Formula; Symmetry; System; Functional; Result
Ba2LaAg5Se6; #12; -; DFT (PBEsol); formation energy from the elements -1.02 eV atom⁻¹
Ge5C7; #156; P = 2 GPa; r2SCAN+rVV10; mean atomic volume 11.2 A^3/atom
NiCuAl; #47; -; MACE-MPA-0 (machine-learned potential); lowest q = 0 optical phonon frequency ν_opt (minus sign if imaginary) -86.05 cm^-1
TaPtS4; #10; -; DFT-LDA; DOS within ~0.2 eV of E_F 0.564 states/eV per atom